DFT results

crystal & space group & system & lab value & functional & result \\
\hline
Ta$_{2}$O$_{4}$S & C2/m, no. 12 & - & - & DFT (PBEsol) & lattice parameter a 8.382 angstrom; unit-cell edge length b 7.327 angstrom; unit cell dimension c 5.954 angstrom; crystal density 5.224 g/cm^3; mean nearest-neighbour distance 1.964 angstrom; lattice angle β of the conventional cell 127.2 deg \\
Ti$_{2}$ZrHfSi$_{8}$ & Amm2, no. 38 & - & - & DFT (r2SCAN) & lattice parameter a 7.217 angstrom; unit-cell edge length b 3.599 angstrom; unit cell dimension c 14.17 angstrom; crystal density 5.326 g/cm^3; mean nearest-neighbour distance 2.525 angstrom; minimum distance from Ti to its nearest neighbors 2.607 angstrom \\
Zn$_{3}$HgMgS$_{5}$ & R3m, no. 160 & - & - & DFT (PBEsol) & lattice parameter a 3.891 angstrom; unit cell dimension c 48.16 angstrom; crystal density 4.586 g/cm^3; mean nearest-neighbour distance 2.353 angstrom \\
Ta$_{2}$MnSr$_{3}$O$_{9}$ & P-3m1, no. 164 & - & - & PBE+U & lattice parameter a 5.772 angstrom; unit cell dimension c 7.117 angstrom \\
ordered Sn$_{1.5}$Ge$_{0.5}$C & I-4m2, no. 119 & uniaxial strain ∥ [110]: +1.5% & - & DFT (PBE) & lattice parameter a 3.862 angstrom; unit cell dimension c 16.38 angstrom; crystal density 6.159 g/cm^3; mean nearest-neighbour distance 2.320 angstrom; minimum distance from Sn to its nearest neighbors 2.260 angstrom; longest Sn–X distance (X = first-shell neighbor) 2.574 angstrom \\
ordered GaP$_{0.6}$As$_{0.4}$ & R3m, no. 160 & uniaxial strain ∥ [0001]: +1% & - & DFT (PBEsol) & lattice parameter a 3.900 angstrom; unit cell dimension c 48.33 angstrom; crystal density 4.628 g/cm^3; mean nearest-neighbour distance 2.385 angstrom; minimum distance from P to its nearest neighbors 2.366 angstrom; longest P–X distance (X = first-shell neighbor) 2.382 angstrom \\
GeBi$_{2}$S$_{2}$Te$_{2}$ & Imm2, no. 44 & under 6 GPa & - & DFT (PBE) & lattice parameter a 5.609 angstrom; unit-cell edge length b 5.936 angstrom; unit cell dimension c 11.34 angstrom; crystal density 7.123 g/cm^3; mean nearest-neighbour distance 2.669 angstrom; minimum distance from S to its nearest neighbors 2.322 angstrom \\
ordered Ga$_{0.4}$Al$_{0.6}$N & R3m, no. 160 & - & - & DFT (PBEsol) & lattice parameter a 3.130 angstrom; unit cell dimension c 38.32 angstrom; crystal density 4.451 g/cm^3; mean nearest-neighbour distance 1.902 angstrom \\
Ge2Au2Te5 & P-3m1 & -1.6% uniaxial strain along [1-100] & - & rev-vdW-DF2 & lattice parameter a 4.148 angstrom; unit cell dimension c 15.30 angstrom; crystal density 8.482 g/cm^3; mean nearest-neighbour distance 2.881 angstrom; minimum distance from Te to its nearest neighbors 2.824 angstrom; longest Te–X distance (X = first-shell neighbor) 3.207 angstrom \\
MgSnN$_{2}$ (magnesium tin nitride) & P3m1, no. 156 & under 20 GPa & - & DFT (PBEsol) & lattice parameter a 3.298 angstrom; unit cell dimension c 5.261 angstrom; crystal density 5.729 g/cm^3; mean nearest-neighbour distance 1.974 angstrom; minimum distance from Mg to its nearest neighbors 1.974 angstrom; longest Mg–X distance (X = first-shell neighbor) 2.013 angstrom \\
SrFeCO2 & P4/mmm & -4.5% uniaxial strain along [001] & - & DFT (PBEsol) & lattice parameter a 4.020 angstrom; unit cell dimension c 3.454 angstrom; crystal density 5.578 g/cm^3; mean nearest-neighbour distance 2.025 angstrom; minimum distance from O to its nearest neighbors 2.010 angstrom; longest O–X distance (X = first-shell neighbor) 2.010 angstrom \\
PdNi & P-3m1, no. 164 & uniaxial strain ∥ [1-100]: -0.75% & - & DFT (PBE) & lattice parameter a 2.681 angstrom; unit cell dimension c 8.538 angstrom; crystal density 10.27 g/cm^3; mean nearest-neighbour distance 2.536 angstrom; minimum distance from Pd to its nearest neighbors 2.637 angstrom; longest Pd–X distance (X = first-shell neighbor) 2.857 angstrom \\
vacancy-ordered double perovskite cesium hexachlorogermanate & - & - & a = 10.21 Å (I1_1), density 3.45 g/cm³ ((NH4)2PtCl6 type, single crystal) & DFT (PBE) & lattice parameter a 10.58 angstrom; crystal density 3.090 g/cm^3; mean nearest-neighbour distance 2.653 angstrom \\
WBa$_{3}$S$_{6}$ & Fm-3m, no. 225 & under 1.5 GPa & - & DFT (r2SCAN) & lattice parameter a 10.42 angstrom; crystal density 4.628 g/cm^3; mean nearest-neighbour distance 2.671 angstrom; minimum distance from Ba to its nearest neighbors 2.857 angstrom; longest Ba–X distance (X = first-shell neighbor) 3.692 angstrom; volumetric strain -2.637 % \\
Sn$_{2}$GaLiAs$_{4}$ & I-4, no. 82 & under 3 GPa & - & DFT (PBE) & lattice parameter a 5.818 angstrom; unit cell dimension c 11.79 angstrom; crystal density 5.109 g/cm^3; mean nearest-neighbour distance 2.473 angstrom; mean distance d$_{avg}$ of the 4 nearest atoms from the Ga site 2.471 angstrom \\
SnAu$_{2}$La$_{2}$As & P-6m2, no. 187 & biaxial ε$_{∥}$ = -1%, (0001) plane & - & DFT (PBE) & lattice parameter a 4.624 angstrom; unit cell dimension c 8.260 angstrom; crystal density 9.396 g/cm^3; mean nearest-neighbour distance 2.895 angstrom; minimum distance from As to its nearest neighbors 2.670 angstrom; longest As–X distance (X = first-shell neighbor) 2.670 angstrom \\